DFT results

| Formula | Space group | Case | Functional | Density of electronic states g(E) within roughly 0.2 eV on either side of the Fermi level [states/eV per atom] | Spin polarisation near the Fermi level [%] | max. atomic spin moment m$_{s}$ [μ_B] | Direction-averaged Drude plasma frequency [eV] | ρ × λ (directional average) [10⁻¹⁶ Ω m²] | expt. |
|---|---|---|---|---|---|---|---|---|---|
| antiperovskite Mn3AlC | Pm-3m | on the lattice of Mn3GaC | PBE | 0.778 | -42.27 | 1.365 | 3.366 | 11.58 | unstrained Mn3AlC (perovskite type, Pm-3m): ordered moment 1.25 μB (for Mn) |